Crystal & Symmetry & System & Functional & Tensile surface stress averaged over directions [N/m] \\
\hline
Ag$_{6}$SiF$_{12}$ (0001) & R-3 & 3 F termination above 3 F and 3 Ag & r²SCAN & 0.9 \\
La$_{2}$GeS (001) & I4$_{1}$/amd & La$_{2}$GeS termination above La$_{2}$GeS & r2SCAN+rVV10 & 1.0 \\
Hf3TiN4 & R-3m & (0001) surface, ending in half a plane of Ti over N & r²SCAN & -2.0 \\
Ti$_{6}$CN$_{2}$ (001) & P4$_{2}$/mnm & Ti$_{2}$N termination above Ti$_{2}$C & r²SCAN & 0.0 \\
Ag3(NO3)2(N3) & Cmc21 & (010) surface, ending in 2 O over Ag & r²SCAN & -0.3 \\
Cu$_{2}$O (11-1) & P2$_{1}$/m & a half layer of Cu termination above O & r²SCAN & 0.1 \\
cubic Laves phase ZrIr$_{2}$ (110) & - & a half layer of Ir termination above ZrIr & r²SCAN & 1.9 \\
ZnPt$_{3}$O$_{6}$ (110) & Cmmm & a half layer of ZnPt termination above 2 O & r²SCAN & -1.6 \\
BaAu$_{2}$Al (100) & Pnma & Au termination above Au and Ba & r²SCAN & 0.2 \\
Tl3SbS4 & P-1 & (010) surface, ending in Tl over S & r2SCAN+rVV10 & 0.1 \\
Cd$_{2}$Zn$_{2}$Te$_{3}$Se (30-1) & C2 & ZnTe termination above Cd$_{2}$TeSe & r2SCAN+rVV10 & 0.3 \\
AgInSeS (010) & Cc & InSeS termination above Ag & r2SCAN+rVV10 & 0.6 \\